Computed values

formula & space group & theory & theoretical band gap E$_{g}$ [eV] \\
\hline
LuAgSe$_{2}$ & P3m1 & HSE & 2.46 \\